According to r2SCAN, a single F-for-O substitution in a low-density model of amorphous InGaZnO4 at 4.75 g/cm³ (fluoride-type F with bonds of 1.96 Å to Ga and of 2.20 and 2.56 Å to In, defect in the +1 state) (remark: a learned potential made the glass) has a highest local vibrational mode frequency of the defect (harmonic, frozen host) of 361 1/cm and an AIM charge q(F) of that atom of -0.80 e.